Calculated properties

According to SevenNet-0 (machine-learned potential), a freestanding sheet of WMoO₆ (+2% equibiaxial in-plane strain) has a strain-induced change in total energy of 8.860 meV atom⁻¹ and a mean in-plane 2D stress (positive = tensile) of 3.531 N/m. According to PBEsol, BaTiSe₃ [P3m1, #156] (shear strain of +1.5% between the [0001] and [112̄0] directions) has a strain-induced change in total energy of 0.524 meV atom⁻¹ and a σ_shear of 0.429 GPa. At the PET-OMat-S (machine-learned potential) level, Hg2MgSTe2 [I-4m2] (+1% biaxial strain in the (110) plane) shows a strain-induced change in total energy of 0.659 meV atom⁻¹ and an average of the two in-plane principal stresses (tension taken as positive) of 0.322 GPa. At the r2SCAN level, Bi₃As₅Te₆ [Pm, #6] (biaxially strained by +2% in the (001) plane) shows a strain-induced change in total energy of 4.725 meV atom⁻¹ and an average of the two in-plane principal stresses (tension taken as positive) of 1.238 GPa. According to Tersoff (force field), SiO2 [Fd-3m] (+3% uniaxial strain along [111]) has a strain-induced change in total energy of 6.031 meV atom⁻¹ and a tension-positive uniaxial stress of 3.602 GPa. According to MACE-MPA-0 (machine-learned potential), CsNiRhCl₆ [P3̄1m, #162] (shear strain of +3% between the [112̄0] and [11̄00] directions) has a strain-induced change in total energy of 1.062 meV atom⁻¹ and a σ_shear of 0.370 GPa. At the N12 level, Ge₂Sn₄Se₅Te [P3m1, #156] (shear strain of +1.5% between the [11̄00] and [112̄0] directions) shows a strain-induced change in total energy of 0.522 meV atom⁻¹ and a σ_shear of 0.417 GPa. At the PBEsol level, Ba₃BiAs₄ [Immm, #71] (+2.25% [001] uniaxial strain, lateral dimensions fixed) shows a strain-induced change in total energy of 3.191 meV atom⁻¹ and a tension-positive uniaxial stress of 1.427 GPa. At the PET-OMAD-S (machine-learned potential) level, Be₄Zn₂Se₅Te [P3m1, #156] (biaxially strained by -0.5% in the (0001) plane) shows a strain-induced change in total energy of 0.460 meV atom⁻¹ and an average of the two in-plane principal stresses (tension taken as positive) of -0.757 GPa. At the PET-MAD-S 1.6+D3(BJ) (machine-learned potential) level, delafossite LaCuO₂ [R3̄m, #166] (biaxially strained by +1.5% in the (112̄0) plane) shows a strain-induced change in total energy of 4.651 meV atom⁻¹ and an average of the two in-plane principal stresses (tension taken as positive) of 2.732 GPa. According to PBEsol, SiSn [P4122] (+5.4% shear strain between [100] and [001]) has a strain-induced change in total energy of 9.367 meV atom⁻¹ and a σ_shear of 2.173 GPa. At the Stillinger-Weber (force field) level, beta-HgS (ε_[110] = +1.2%, uniaxial) shows a strain-induced change in total energy of 0.758 meV atom⁻¹ and a tension-positive uniaxial stress of 0.807 GPa.